Calculated properties

Formula & Space group & Case & Functional & Remark & Hf-177 isotropic HFCC [MHz] & ¹⁷⁷Hf anisotropic hyperfine parameter b (A∥ = a + 2b) [MHz] \\
\hline
monoclinic hafnium oxide & P2$_1$/c, no. 14 & titanium-barium pair (Ti$_{Hf}$–Ba$_{Hf}$), charge -3, spin 1/2, about C1 symmetry, nucleus: Hf with 7 O at 2.03 to 2.26 Å, 3.34 Å from the atom with the most spin & HSE06 & hardly checked against measurements for such a metal; the isotropic part lacks core polarization & 7.55 & 0.30 \\